Simulation summary

MS2 run on NbSnSe2Te2, free-standing 2D crystal, +4.8% biaxial strain in its plane finished: density of electronic states g(E) within roughly 0.2 eV on either side of the Fermi level = 0.442 states/eV per atom
AM05 run on CuInGeSe4 [I-4], +1% biaxial strain in the (001) plane finished: average volume per atom = 25.7 Å³/atom
DFT (PBE) run on Cd2ZnTe3 [I-4m2], -1% biaxial strain in the (001) plane finished: (001) out-of-plane strain = 1.200 %
SevenNet-l3i5 (machine-learned potential) run on Hg4S3Se [C2/m] finished: bulk modulus B_0 = 65 GPa
SevenNet-l3i5 (machine-learned potential) run on TaW2 [Fmmm], -2% uniaxial strain along [100] finished: average volume per atom = 16.7 Å³/atom
GLLB-SC run on Ba3ZrTi2O9 [Pmm2] (remark: doubtful) finished: directional harmonic mean hole mass ⟨1/m_h*⟩⁻¹ = 1.577 mₑ
PBE+D3(BJ) run on AgAu5AlSn [R3m] finished: formation enthalpy = -0.07 eV/atom
PET-OMat-S (machine-learned potential) run on NiW2 [Fm-3m] finished: formation enthalpy = 0.77 eV/atom
DFT (PBE) run on ZrNbCN [P4mm], +3% uniaxial strain along [001], other dimensions held (remark: doubtful) finished: E_strained − E_unstrained = 16.77 meV per atom
hybrid DFT (HSE06) run on Ge3Si5 [P3m1], -1.5% biaxial strain in the (0001) plane, other dimensions held finished: computed E_g^dir = 1.506 eV
DFT (r2SCAN) run on Ag3Fe3CrO8 [C2/m] finished: magnetic moment per atom = 0.12 μ_B/atom
Stillinger-Weber (force field) run on CdHgSSe [P3m1], -1.6% uniaxial strain along [0001] (remark: without LO-TO splitting) finished: highest optical phonon frequency at Γ = 347 cm^-1
DFT (PBEsol) run on SnSi9 [I-4m2] finished: computed energy band gap = 0.17 eV
DFT-LDA run on Ga3Al5N8 [Cm] (remark: doubtful: it includes the strain energy of another functional's geometry) finished: formation enthalpy = -1.32 eV/atom
DFT (r2SCAN) run on WTaSe4 [P-6m2] finished: computed energy band gap = 0.00 eV
DFT (PBEsol) run on Cu3S2Se [P-6m2], -4.5% biaxial strain in the (0001) plane, other dimensions held finished: mean nearest-neighbor separation = 2.172 angstrom, min. Cu–1NN distance = 2.096 angstrom, longest Cu bond length in the first coordination shell = 2.284 angstrom
DFT (PBEsol) run on BaZrAg2Sb4 [P4mm] finished: average volume per atom = 26.2 Å³/atom
HSE06@PBE run on GeSi5N8 [Pm] finished: computed energy band gap = 5.42 eV
rev-vdW-DF2 run on NiTiCl6 [R3], -3% biaxial strain in the (0001) plane finished: average volume per atom = 21.0 Å³/atom
SevenNet-l3i5 (machine-learned potential) run on CeLaTa2Te2 [P4mm] finished: lowest zone-center optical phonon frequency (negative if imaginary) = 27.72 cm^-1
GFN1-xTB (tight binding) run on Al5P4As [I-4], -2% biaxial strain in the (001) plane finished: average volume per atom = 21.0 Å³/atom
DFT (PBEsol) run on TaNb2Ru9 [Cmmm], -0.8% biaxial strain in the (100) plane finished: density of electronic states g(E) within roughly 0.4 eV on either side of the Fermi level = 1.097 states/eV per atom, E_strained − E_unstrained = 3.664 meV per atom, half-trace of the in-plane stress tensor (compression negative) = -4.771 GPa
DFT-LDA run on MgSn5O6 [P4mm] (remark: doubtful: it includes the strain energy of another functional's geometry) finished: formation enthalpy = -1.67 eV/atom
optB86b-vdW run on In2GaPSb2 [I-4m2], +2% uniaxial strain along [001] finished: E_strained − E_unstrained = 1.744 meV per atom, σ (uniaxial, tension positive) = 0.963 GPa
DFT (r2SCAN) run on VTiC2 [P4/mmm] finished: average volume per atom = 9.5 Å³/atom
GFN1-xTB (tight binding) run on Ge2SiC [Cm], +1.5% uniaxial strain along [001] finished: density of electronic states g(E) within roughly 0.2 eV on either side of the Fermi level = 0.066 states/eV per atom, E_strained − E_unstrained = 1.918 meV per atom, σ (uniaxial, tension positive) = 2.260 GPa
DFT (r2SCAN) run on Nb3VCN3 [Pmm2] finished: density of electronic states g(E) within roughly 0.2 eV on either side of the Fermi level = 0.532 states/eV per atom
rev-vdW-DF2 run on PtGeSb2Te5 [P3m1] finished: formation enthalpy = -0.10 eV/atom
DFT (PBEsol) run on InGaSb2 [P3m1] (remark: doubtful) finished: Hill-averaged shear modulus G_H = 21.41 GPa, Young's modulus (Voigt–Reuss–Hill average) = 55.50 GPa, elastic tensor component C11 = 73.38 GPa, elastic tensor component C12 = 36.12 GPa, elastic tensor component C13 = 23.64 GPa, elastic tensor component C33 = 95.35 GPa
DFT (r2SCAN) run on Ti3MoSi4 [Pm] finished: density of electronic states g(E) within roughly 0.2 eV on either side of the Fermi level = 0.527 states/eV per atom
PBE0@PBE run on Hf8O13 [R-3], -1.6% biaxial strain in the (10-10) plane finished: computed energy band gap = 1.92 eV
DFT (PBEsol) run on In3NPSb [P3m1] finished: a = 4.034 angstrom, lattice parameter c = 10.41 angstrom, density = 5.787 g/cm³, mean nearest-neighbor separation = 2.398 angstrom